Relaxed structures from a DFT study of these cases:
- bis(ethylcyclopentadienyl)ruthenium adsorbed on a full inhibitor layer of pyridine (bound by pyridine → C5H4N* + H*; 2.0 per nm²) on amorphous MoO3 with 4.1 OH per nm² (a model of molybdenum's native oxide)
- the reaction [C5H4N]H* + Ru(EtCp)2 → [C5H4N]Ru(EtCp)* + EtCpH (Ru(EtCp)2 = bis(ethylcyclopentadienyl)ruthenium) at a full inhibitor layer of pyridine (bound by pyridine → C5H4N* + H*; 2.0 per nm²) on amorphous MoO3 with 4.1 OH per nm² (a model of molybdenum's native oxide)
- the reaction Ru(EtCp)2 → C14H17Ru* + H* (by C-H scission; Ru(EtCp)2 = bis(ethylcyclopentadienyl)ruthenium) at a full inhibitor layer of pyridine (bound by pyridine → C5H4N* + H*; 2.0 per nm²) on amorphous MoO3 with 4.1 OH per nm² (a model of molybdenum's native oxide)
- the reaction O-H* + Ru(EtCp)2 → O-Ru(EtCp)* + EtCpH (Ru(EtCp)2 = bis(ethylcyclopentadienyl)ruthenium) at a full inhibitor layer of pyridine (bound by pyridine → C5H4N* + H*; 2.0 per nm²) on amorphous MoO3 with 4.1 OH per nm² (a model of molybdenum's native oxide)
- bis(ethylcyclopentadienyl)ruthenium adsorbed on a full inhibitor layer of pyridine (bound by pyridine → C5H4N* + H*; 2.0 per nm²), less one molecule per cell, on amorphous MoO3 with 4.1 OH per nm² (a model of molybdenum's native oxide)
- the reaction O-H* + Ru(EtCp)2 → O-Ru(EtCp)* + EtCpH (Ru(EtCp)2 = bis(ethylcyclopentadienyl)ruthenium) at a full inhibitor layer of pyridine (bound by pyridine → C5H4N* + H*; 2.0 per nm²), less one molecule per cell, on amorphous MoO3 with 4.1 OH per nm² (a model of molybdenum's native oxide)
- the reaction Ru(EtCp)2 → C14H17Ru* + H* (by C-H scission; Ru(EtCp)2 = bis(ethylcyclopentadienyl)ruthenium) at a full inhibitor layer of pyridine (bound by pyridine → C5H4N* + H*; 2.0 per nm²), less one molecule per cell, on amorphous MoO3 with 4.1 OH per nm² (a model of molybdenum's native oxide)
- the reaction [C5H4N]H* + Ru(EtCp)2 → [C5H4N]Ru(EtCp)* + EtCpH (Ru(EtCp)2 = bis(ethylcyclopentadienyl)ruthenium) at a full inhibitor layer of pyridine (bound by pyridine → C5H4N* + H*; 2.0 per nm²), less one molecule per cell, on amorphous MoO3 with 4.1 OH per nm² (a model of molybdenum's native oxide)

They can include metastable forms and reference structures, such as a clean host or a free molecule. Learned potentials proposed many of the starting structures, and made any amorphous part.

A slab (C29H39Mo24N3O75Ru), relaxed in r2SCAN+rVV10 with the first 43 atoms held:
171
Lattice="13 0 0 -6.5 11.2583 0 0 0 32.5" pbc="T T F"
O -2.151 4.494 6
O -0.95 9.185 7.229
O 8.567 1.091 7.396
Mo -2.117 4.834 7.626
O -1.539 6.527 7.747
O 6.435 5.624 7.984
O 9.152 5.327 8.115
O -0.499 4.087 8.322
O 10.257 3.019 8.43
O 5.813 8.746 8.506
O 2.169 2.164 8.592
O 3.189 4.625 8.637
Mo -1.074 8.255 8.609
O 0.763 7.199 8.722
Mo 8.963 1.84 8.828
O 2.924 8.847 8.979
O 7.749 3.328 9.081
Mo 7.602 5.463 9.164
O -2.623 8.65 9.317
O 4.824 2.537 9.488
Mo 2.947 3.269 9.6
O 0.022 9.267 9.84
O 9.829 0.616 9.915
O -0.38 1.605 9.937
O 7.693 7.056 9.885
Mo 1.635 8.255 9.87
Mo -0.291 3.282 9.985
O -5.095 9.765 10.029
O 7.378 1.193 10.089
Mo 6.277 8.704 10.109
O -2.503 11.09 10.23
Mo 6.331 2.698 10.397
O 1.331 3.843 10.587
O 6.424 4.612 10.554
O -1.199 6.78 10.633
O 5.244 7.024 10.683
O 5.21 9.742 10.908
Mo -3.538 9.984 10.949
O 9.081 5.018 10.977
O -1.529 3.874 11.064
O 2.178 7.141 11.236
O 3.85 4.557 11.278
O 2.118 9.838 11.312
O 2.943 2.088 11.547
Mo 8.973 0.252 11.625
O 9.034 2.48 11.7
Mo 4.936 5.74 11.891
O -2.681 8.608 11.983
O 5.863 2.303 12.072
Mo 9.721 4.025 12.237
Mo -1.441 7.285 12.24
O -4.134 10.899 12.337
O 7.26 8.232 12.352
O 10.293 0.235 12.688
O 0.212 7.813 12.69
O 7.564 0.484 12.832
O -2.035 5.768 12.961
O 6.128 5.119 13.102
O 3.922 6.662 13.109
Mo 2.629 1.728 13.227
Mo 2.016 7.074 13.215
O 11.183 2.98 13.388
O 0.863 2.223 13.455
Mo 6.143 1.315 13.712
O 8.779 4.421 13.675
O 4.436 0.587 13.751
O 1.407 5.608 13.808
O 3.414 3.004 14.024
Mo 7.177 8.345 14.073
O -1.704 8.055 14.348
H 3.493 10.991 14.26
H -1.459 5.284 14.406
O 2.124 8.192 14.503
O 5.719 9.268 14.549
Mo -0.693 2.525 14.664
O 6.602 2.787 14.665
O 7.277 6.721 14.85
O -4.383 9.1 14.771
Mo 6.837 4.685 14.932
H -2.218 10.833 14.879
O 2.146 0.64 15.083
O 12.245 0.838 15.146
O 6.703 0.002 15.225
O 3.401 10.857 15.231
O -1.275 4.801 15.253
H 8.712 6.721 15.647
O -2.38 10.323 15.774
O 5.514 4.944 15.91
Mo -2.327 8.357 15.919
H 10.011 1.981 16.032
O 10.615 2.737 16.034
O -3.357 6.648 15.992
H 0.127 5.4 16.065
H 1.797 9.713 16.056
Mo 4.987 10.298 16.105
O 0.634 3.025 16.173
O 8.235 4.436 16.238
Mo 10.085 4.638 16.403
Mo -4.329 10.831 16.458
C 0.363 11.088 16.463
C 1.398 3.944 16.642
N 1.009 5.244 16.575
H 1.326 7.251 16.843
N 1.263 10.123 16.83
O 6.92 10.466 16.79
C 1.751 6.275 17.023
O -1.059 7.979 16.968
O 4.536 8.966 17.041
H 5.474 1.269 17.235
H 2.954 2.648 17.319
C 2.629 3.677 17.271
O -3.731 9.031 17.3
C 6.189 0.505 17.508
O 10.761 0.305 17.641
C 2.952 6.047 17.635
O 2.571 0.561 17.795
C 3.382 4.718 17.761
H 7.663 6.352 17.757
H 0.177 0.771 17.894
O -2.48 4.814 18.009
H 3.573 6.874 17.952
H -4.06 8.603 18.123
C 1.52 9.784 18.105
H 4.342 4.514 18.218
H 2.279 9.027 18.246
H 6.716 8.82 18.338
C 11.259 1.121 18.475
N -0.393 1.323 18.536
C 7.286 6.686 18.71
C 6.426 0.147 18.812
C 6.795 7.991 19.024
H -1.848 7.162 19.129
C 0.853 10.398 19.13
H 9.396 1.717 19.336
H 1.276 2.281 19.262
C 10.466 1.869 19.376
C 0.201 2.221 19.353
H 4.189 9.483 19.531
H -2.664 9.703 19.512
H 5.882 0.647 19.606
C 7.158 5.878 19.877
H 7.448 4.842 19.958
C -2.333 7.546 20.013
C 11.055 2.778 20.214
C -0.552 2.971 20.209
C -2.771 8.893 20.219
H 1.047 10.104 20.151
Ru 8.494 7.542 20.34
C 6.354 8 20.385
H -4.852 10.992 20.384
C 4.216 9.287 20.605
H 3.206 0.467 20.707
H -0.078 3.7 20.849
H 3.643 8.376 20.795
H 10.433 3.371 20.873
C 6.579 6.685 20.907
H 6.203 10.065 20.878
C 5.665 9.133 21.074
H 3.724 10.117 21.117
C 2.3 0.09 21.184
C -2.64 6.807 21.192
H -2.432 5.76 21.35
C -3.357 8.992 21.521
H 1.81 0.928 21.684
H 6.353 6.366 21.914
C -3.272 7.693 22.118
H 5.699 8.975 22.157
C -3.893 10.23 22.171
H -4.793 9.97 22.736
H -3.165 10.587 22.91
H -3.627 7.434 23.105

A slab (C24H34Mo24N2O75Ru, net moment 2 μB), relaxed in r2SCAN+rVV10 with the first 43 atoms held:
160
Lattice="13 0 0 -6.5 11.2583 0 0 0 32.5" pbc="T T F"
O -2.151 4.494 6
O -0.95 9.185 7.229
O 8.567 1.091 7.396
Mo -2.117 4.834 7.626
O -1.539 6.527 7.747
O 6.435 5.624 7.984
O 9.152 5.327 8.115
O -0.499 4.087 8.322
O 10.257 3.019 8.43
O 5.813 8.746 8.506
O 2.169 2.164 8.592
O 3.189 4.625 8.637
Mo -1.074 8.255 8.609
O 0.763 7.199 8.722
Mo 8.963 1.84 8.828
O 2.924 8.847 8.979
O 7.749 3.328 9.081
Mo 7.602 5.463 9.164
O -2.623 8.65 9.317
O 4.824 2.537 9.488
Mo 2.947 3.269 9.6
O 0.022 9.267 9.84
O 9.829 0.616 9.915
O -0.38 1.605 9.937
O 7.693 7.056 9.885
Mo 1.635 8.255 9.87
Mo -0.291 3.282 9.985
O -5.095 9.765 10.029
O 7.378 1.193 10.089
Mo 6.277 8.704 10.109
O -2.503 11.09 10.23
Mo 6.331 2.698 10.397
O 1.331 3.843 10.587
O 6.424 4.612 10.554
O -1.199 6.78 10.633
O 5.244 7.024 10.683
O 5.21 9.742 10.908
Mo -3.538 9.984 10.949
O 9.081 5.018 10.977
O -1.529 3.874 11.064
O 2.178 7.141 11.236
O 3.85 4.557 11.278
O 2.118 9.838 11.312
O 2.912 2.095 11.601
Mo 8.991 0.25 11.65
O 8.996 2.477 11.706
Mo 4.944 5.743 11.889
O -2.702 8.582 11.983
O 5.884 2.287 12.059
Mo 9.722 4.013 12.225
Mo -1.448 7.279 12.243
O -4.134 10.896 12.328
O 7.16 8.266 12.398
O 10.318 0.226 12.664
O 0.213 7.826 12.692
O 7.581 0.444 12.916
O -1.997 5.755 12.968
O 6.142 5.178 13.117
O 3.899 6.654 13.094
Mo 2.008 7.106 13.18
Mo 2.751 1.736 13.295
O 11.147 2.861 13.346
O 0.847 2.339 13.569
O 4.418 0.684 13.677
Mo 6.189 1.341 13.726
O 8.831 4.435 13.678
O 1.411 5.635 13.81
O 3.422 3.107 14.017
Mo 7.154 8.355 14.13
H -1.273 5.134 14.415
O -1.714 8.076 14.36
O 2.209 8.249 14.438
Mo -0.699 2.402 14.588
O 6.686 2.853 14.567
O 5.709 9.162 14.724
O -4.401 9.155 14.773
O 12.056 0.737 14.903
Mo 6.882 4.724 14.948
O 7.373 6.711 14.89
O 2.181 0.672 15.027
H 2.928 9.649 15.03
H -2.13 10.753 15.021
O -1.167 4.568 15.21
H 1.433 4.783 15.323
O 6.61 0.313 15.484
O 3.309 10.41 15.528
H 8.777 6.658 15.628
O 5.543 4.912 15.925
O -2.345 10.305 15.882
O 10.665 2.624 16.03
O -3.306 6.611 16.034
Mo -2.311 8.305 15.951
O 8.305 4.413 16.221
O 0.424 2.679 16.281
N 1.688 4.591 16.302
H 2.871 6.284 16.277
Mo 10.165 4.529 16.364
Mo 4.943 10.308 16.447
Mo -4.321 10.865 16.433
C 6.804 0.96 16.577
H 8.695 0.237 16.656
H 10.664 1.9 16.69
O 6.957 10.464 16.713
H 4.875 1.878 16.778
C 1.176 3.496 16.921
C 2.534 5.46 16.892
O -1.039 7.885 16.954
N 8.033 0.853 17.148
C 5.86 1.783 17.218
O -3.741 9.03 17.337
O 4.771 8.912 17.384
O 11.101 0.371 17.499
H -4.47 8.467 17.618
H 1.312 8.845 17.581
O 2.618 0.603 17.722
O -2.365 4.698 17.952
C 2.923 5.269 18.19
C 8.383 1.487 18.287
C 1.539 3.289 18.263
C 6.213 2.464 18.358
H -0.928 10.101 18.406
C 1.179 9.346 18.529
H 9.381 1.284 18.646
H 3.601 5.972 18.651
H 1.134 2.423 18.765
H 5.488 3.118 18.829
C 7.493 2.321 18.907
C 2.413 4.157 18.873
H -0.006 5.803 19.001
C -0.009 10.014 18.966
H 3.161 9.075 19.528
C 2.154 9.462 19.567
H 4.107 0.244 19.709
H 7.789 2.843 19.805
H -2.18 7.133 19.815
H 2.701 3.975 19.902
C -0.117 6.291 19.956
Ru 0.408 8.374 20.318
C 0.22 10.542 20.279
C -1.276 6.999 20.39
C 1.563 10.194 20.644
C -2.193 11.156 20.724
H -2.465 10.099 20.771
H 6.027 1.154 21.005
H 1.841 5.926 20.983
C 0.853 6.357 21.004
C 5.768 0.092 21.105
H 3.651 0.451 21.398
H 2.043 10.456 21.576
C -1.02 7.501 21.703
C 0.302 7.108 22.093
H -0.576 11.1 22.159
H -1.702 8.078 22.311
H 2.782 8.204 22.663
H 2.894 6.491 23.07
C 0.938 7.37 23.422
C 2.459 7.444 23.378
H 0.531 8.302 23.825
H 0.635 6.579 24.121
H 2.867 7.69 24.359

A slab (C10H16Mo24N2O75, net moment 2 μB), relaxed in r2SCAN+rVV10 with the first 43 atoms held:
127
Lattice="13 0 0 -6.5 11.2583 0 0 0 27.5" pbc="T T F"
O -2.151 4.494 6
O -0.95 9.185 7.229
O 8.567 1.091 7.396
Mo -2.117 4.834 7.626
O -1.539 6.527 7.747
O 6.435 5.624 7.984
O 9.152 5.327 8.115
O -0.499 4.087 8.322
O 10.257 3.019 8.43
O 5.813 8.746 8.506
O 2.169 2.164 8.592
O 3.189 4.625 8.637
Mo -1.074 8.255 8.609
O 0.763 7.199 8.722
Mo 8.963 1.84 8.828
O 2.924 8.847 8.979
O 7.749 3.328 9.081
Mo 7.602 5.463 9.164
O -2.623 8.65 9.317
O 4.824 2.537 9.488
Mo 2.947 3.269 9.6
O 0.022 9.267 9.84
O 9.829 0.616 9.915
O -0.38 1.605 9.937
O 7.693 7.056 9.885
Mo 1.635 8.255 9.87
Mo -0.291 3.282 9.985
O -5.095 9.765 10.029
O 7.378 1.193 10.089
Mo 6.277 8.704 10.109
O -2.503 11.09 10.23
Mo 6.331 2.698 10.397
O 1.331 3.843 10.587
O 6.424 4.612 10.554
O -1.199 6.78 10.633
O 5.244 7.024 10.683
O 5.21 9.742 10.907
Mo -3.538 9.984 10.949
O 9.081 5.018 10.977
O -1.529 3.874 11.064
O 2.178 7.141 11.236
O 3.85 4.557 11.278
O 2.118 9.838 11.312
Mo 8.995 0.248 11.65
O 2.925 2.092 11.581
O 9.017 2.477 11.699
Mo 4.947 5.738 11.89
O -2.695 8.598 11.989
O 5.875 2.304 12.064
Mo 9.718 4.018 12.228
Mo -1.45 7.28 12.243
O -4.142 10.907 12.324
O 7.162 8.263 12.403
O 10.315 0.226 12.676
O 0.206 7.815 12.703
O 7.568 0.457 12.881
O -2.017 5.766 12.973
O 6.132 5.139 13.119
O 3.906 6.634 13.102
Mo 1.998 7.066 13.185
Mo 2.689 1.721 13.26
O 11.142 2.896 13.389
O 0.806 2.272 13.473
O 4.386 0.701 13.701
Mo 6.172 1.33 13.716
O 8.794 4.424 13.664
O 1.405 5.591 13.774
O 3.322 3.104 14.029
Mo 7.154 8.341 14.137
O -1.713 8.094 14.386
H -1.279 5.198 14.459
O 2.2 8.174 14.478
Mo -0.683 2.44 14.608
O 6.665 2.809 14.613
O 5.724 9.172 14.741
O -4.394 9.114 14.791
Mo 6.879 4.698 14.948
O 7.343 6.692 14.885
O 2.115 0.647 14.991
O 12.053 0.79 14.962
H 2.972 9.545 15.01
H -2.211 10.814 14.977
H 2.499 4.135 15.349
O -1.193 4.627 15.251
O 6.635 0.18 15.373
O 3.317 10.324 15.512
H 8.762 6.694 15.661
O 5.531 4.88 15.919
O -2.395 10.369 15.855
Mo -2.34 8.373 15.957
O 10.731 2.691 16.109
O 0.591 2.821 16.142
O -3.326 6.663 16.07
O 8.305 4.422 16.214
N 2.122 4.499 16.232
H 3.481 6.053 16.214
Mo 10.155 4.58 16.404
Mo 4.942 10.288 16.466
Mo -4.35 10.924 16.452
C 6.76 0.602 16.573
H 10.602 1.917 16.695
O 6.932 10.486 16.746
H 2.095 10.989 16.65
H 4.923 1.695 16.774
C 1.067 3.84 16.775
C 2.658 5.616 16.761
O -1.074 8.032 17.002
N 7.903 0.247 17.224
C 5.832 1.395 17.276
O 4.77 8.901 17.417
O -3.759 9.119 17.363
O 11.017 0.346 17.492
O 2.556 0.743 17.68
H -4.484 8.562 17.667
C 2.163 6.124 17.932
C 0.583 4.298 18.006
O -2.446 4.776 18.01
H 2.589 7.029 18.338
C 8.17 0.592 18.502
H -0.235 3.761 18.461
C 6.091 1.753 18.576
C 1.118 5.439 18.562
H 9.123 0.255 18.885
H 5.369 2.357 19.112
C 7.275 1.346 19.209
H 0.71 5.815 19.492
H 7.496 1.624 20.229

A slab (C17H24Mo24N2O75Ru, net moment 2 μB), relaxed in r2SCAN+rVV10 with the first 43 atoms held:
143
Lattice="13 0 0 -6.5 11.2583 0 0 0 32.5" pbc="T T F"
O -2.151 4.494 6
O -0.95 9.185 7.229
O 8.567 1.091 7.396
Mo -2.117 4.834 7.626
O -1.539 6.527 7.747
O 6.435 5.624 7.984
O 9.152 5.327 8.115
O -0.499 4.087 8.322
O 10.257 3.019 8.43
O 5.813 8.746 8.506
O 2.169 2.164 8.592
O 3.189 4.625 8.637
Mo -1.074 8.255 8.609
O 0.763 7.199 8.722
Mo 8.963 1.84 8.828
O 2.924 8.847 8.979
O 7.749 3.328 9.081
Mo 7.602 5.463 9.164
O -2.623 8.65 9.317
O 4.824 2.537 9.488
Mo 2.947 3.269 9.6
O 0.022 9.267 9.84
O 9.829 0.616 9.915
O -0.38 1.605 9.937
O 7.693 7.056 9.885
Mo 1.635 8.255 9.87
Mo -0.291 3.282 9.985
O -5.095 9.765 10.029
O 7.378 1.193 10.089
Mo 6.277 8.704 10.109
O -2.503 11.09 10.23
Mo 6.331 2.698 10.397
O 1.331 3.843 10.587
O 6.424 4.612 10.554
O -1.199 6.78 10.633
O 5.244 7.024 10.683
O 5.21 9.742 10.908
Mo -3.538 9.984 10.949
O 9.081 5.018 10.977
O -1.529 3.874 11.064
O 2.178 7.141 11.236
O 3.85 4.557 11.278
O 2.118 9.838 11.312
Mo 9.004 0.247 11.648
O 2.905 2.102 11.589
O 9.025 2.468 11.672
Mo 4.951 5.739 11.893
O -2.709 8.574 11.987
O 5.902 2.335 12.073
Mo 9.725 4.006 12.215
Mo -1.462 7.256 12.254
O -4.133 10.899 12.329
O 7.114 8.23 12.384
O 10.33 0.207 12.663
O 0.205 7.792 12.693
O 7.6 0.484 12.901
O -2.002 5.717 12.962
O 6.144 5.186 13.135
O 3.889 6.635 13.091
Mo 1.989 7.058 13.175
Mo 2.773 1.746 13.283
O 11.15 2.825 13.33
O 4.428 0.718 13.605
O 0.851 2.252 13.601
Mo 6.203 1.366 13.722
O 8.802 4.382 13.659
O 1.403 5.571 13.777
O 3.415 3.141 13.986
Mo 7.131 8.321 14.113
O -1.702 7.998 14.379
H -1.245 5.066 14.46
O 2.188 8.173 14.458
Mo -0.73 2.306 14.575
O 6.652 2.844 14.646
O 5.643 9.014 14.734
O -4.512 9.33 14.671
H -2.071 10.639 14.85
O 11.997 0.639 14.852
O 7.5 6.71 14.87
Mo 6.947 4.732 14.965
H 2.927 9.502 15.055
O 2.319 0.78 15.191
O -1.133 4.475 15.235
H 1.42 4.59 15.259
O 6.655 0.203 15.379
O 3.286 10.265 15.574
H 8.942 6.576 15.735
O -2.294 10.241 15.72
O 10.644 2.53 16.001
O 5.627 4.992 15.954
O -3.122 6.466 16.043
Mo -2.194 8.252 16.021
H 2.964 6.03 16.113
N 1.721 4.386 16.221
O 8.362 4.378 16.233
O 0.367 2.535 16.308
Mo -4.301 10.686 16.299
Mo 10.223 4.444 16.42
Mo 4.95 10.237 16.452
C 6.768 0.635 16.573
O 6.942 10.461 16.586
H 10.625 1.799 16.656
H 2.114 11.046 16.662
H 4.894 1.666 16.769
C 2.626 5.23 16.757
C 1.202 3.315 16.878
O -0.859 7.975 17.004
O -3.694 8.853 17.11
N 7.922 0.319 17.226
C 5.816 1.407 17.272
O 4.845 8.869 17.441
O 11.08 0.308 17.487
H 7.686 7.031 17.824
O 2.742 0.003 17.885
O -2.356 4.527 18.032
C 3.071 5.044 18.037
C 1.648 3.097 18.197
H 3.798 5.726 18.45
H 6.346 6.038 18.381
C 8.194 0.705 18.49
C 6.081 1.807 18.558
H 1.25 2.24 18.721
C 7.268 6.526 18.697
C 2.564 3.955 18.759
H 9.16 0.404 18.869
H 7.972 5.748 19.003
Ru -3.634 9.515 19.036
H 5.349 2.405 19.087
C 7.288 1.459 19.185
H 6.253 8.256 19.476
H 2.895 3.784 19.777
C 7.001 7.531 19.811
H -3.081 6.855 19.911
H 7.516 1.777 20.192
C -3.431 7.808 20.279
C 8.213 8.273 20.27
H 6.569 7.021 20.683
C -2.603 8.878 20.75
H -1.524 8.855 20.809
C -4.777 9.628 20.791
H -5.65 10.258 20.884
C -3.438 9.992 21.108
H -3.102 10.941 21.495

A slab (C24H34Mo24N2O75Ru, net moment 2 μB), relaxed in r2SCAN+rVV10 with the first 43 atoms held:
160
Lattice="13 0 0 -6.5 11.2583 0 0 0 32.5" pbc="T T F"
O -2.151 4.494 6
O -0.95 9.185 7.229
O 8.567 1.091 7.396
Mo -2.117 4.834 7.626
O -1.539 6.527 7.747
O 6.435 5.624 7.984
O 9.152 5.327 8.115
O -0.499 4.087 8.322
O 10.257 3.019 8.43
O 5.813 8.746 8.506
O 2.169 2.164 8.592
O 3.189 4.625 8.637
Mo -1.074 8.255 8.609
O 0.763 7.199 8.722
Mo 8.963 1.84 8.828
O 2.924 8.847 8.979
O 7.749 3.328 9.081
Mo 7.602 5.463 9.164
O -2.623 8.65 9.317
O 4.824 2.537 9.488
Mo 2.947 3.269 9.6
O 0.022 9.267 9.84
O 9.829 0.616 9.915
O -0.38 1.605 9.937
O 7.693 7.056 9.885
Mo 1.635 8.255 9.87
Mo -0.291 3.282 9.985
O -5.095 9.765 10.029
O 7.378 1.193 10.089
Mo 6.277 8.704 10.109
O -2.503 11.09 10.23
Mo 6.331 2.698 10.397
O 1.331 3.843 10.587
O 6.424 4.612 10.554
O -1.199 6.78 10.633
O 5.244 7.024 10.683
O 5.21 9.742 10.908
Mo -3.538 9.984 10.949
O 9.081 5.018 10.977
O -1.529 3.874 11.064
O 2.178 7.141 11.236
O 3.85 4.557 11.278
O 2.118 9.838 11.312
O 2.883 2.066 11.566
Mo 8.996 0.249 11.653
O 9.042 2.482 11.742
Mo 4.928 5.75 11.897
O -2.709 8.589 11.993
O 5.868 2.291 12.059
Mo 9.739 4.035 12.24
Mo -1.442 7.292 12.24
O -4.138 10.904 12.33
O 7.188 8.243 12.362
O 10.321 0.223 12.672
O 0.207 7.891 12.653
O 7.578 0.464 12.901
O -1.985 5.775 12.981
O 6.131 5.159 13.109
O 3.874 6.63 13.108
Mo 1.962 7.081 13.167
Mo 2.734 1.709 13.26
O 11.23 2.945 13.429
O 0.909 2.377 13.646
O 4.415 0.609 13.681
Mo 6.163 1.332 13.709
O 8.831 4.44 13.689
O 1.299 5.618 13.69
O 3.546 3.03 13.937
Mo 7.149 8.352 14.09
O -1.66 8.082 14.391
H -1.203 5.187 14.519
O 2.143 8.169 14.487
O 6.655 2.827 14.597
O 5.708 9.211 14.628
Mo -0.644 2.473 14.699
O -4.395 9.125 14.747
Mo 6.832 4.713 14.946
O 7.303 6.719 14.876
H 2.893 9.512 14.949
O 2.16 0.661 15.002
O 12.056 0.807 14.959
H -2.201 10.788 14.966
H 2.36 4.027 15.31
O -1.174 4.621 15.317
O 6.608 0.221 15.416
O 3.264 10.303 15.427
H 8.737 6.698 15.588
O -2.391 10.336 15.846
O 5.489 4.897 15.919
Mo -2.339 8.351 15.942
H 3.039 6.322 15.979
O -3.347 6.655 15.992
O 10.632 2.697 16.083
O 8.248 4.443 16.219
C 1.942 4.496 16.188
Mo 4.9 10.278 16.345
O 0.417 2.712 16.45
Mo 10.103 4.593 16.377
Mo -4.36 10.871 16.411
C 2.29 5.782 16.543
C 6.811 0.685 16.581
H 10.459 1.91 16.632
O 6.913 10.46 16.671
H 2.054 10.905 16.655
H 5.136 2.024 16.752
C 0.973 3.803 16.926
O -1.109 8.013 17.032
N 7.925 0.236 17.229
C 6.013 1.637 17.256
O 4.766 8.88 17.289
O -3.813 9.046 17.321
O 10.972 0.31 17.406
H -4.565 8.474 17.511
C 1.625 6.388 17.606
O 2.565 0.611 17.705
H 1.761 7.434 17.844
O -2.524 4.832 17.985
N 0.588 4.276 18.148
C 0.822 5.589 18.389
C 8.274 0.624 18.473
C 6.382 2.068 18.505
H 3.305 4.495 18.471
H 0.044 0.32 18.6
H -1.327 2.737 18.564
H 9.188 0.193 18.854
H 5.79 2.827 19.003
C 7.52 1.547 19.142
H 3.47 1.903 19.136
H 0.366 5.982 19.289
C 3.177 4.099 19.469
C -1.381 2.586 19.636
C 0.037 0.321 19.686
C 3.251 2.717 19.809
H 5.758 9.553 19.79
H 10.613 2.197 19.874
H 4.524 10.795 19.903
H 1.048 0.047 20.002
H 7.816 1.872 20.129
C -0.274 1.696 20.168
Ru 1.184 3.373 20.198
H -1.486 4.799 20.218
C 5.54 10.539 20.203
C -1.076 3.825 20.442
C 2.836 4.86 20.615
H 2.723 5.931 20.66
C 2.961 2.602 21.2
H 5.134 0.918 21.299
H 5.569 10.474 21.295
H 2.68 0.512 21.495
C 0.024 2.127 21.486
C -0.459 3.471 21.645
C 2.665 3.927 21.683
C 3.133 1.361 22.013
C 4.62 1.077 22.248
H 0.534 1.548 22.242
H -0.33 4.097 22.517
H 2.405 4.169 22.704
H 5.101 1.915 22.757
H 4.751 0.184 22.86
H 2.622 1.469 22.974
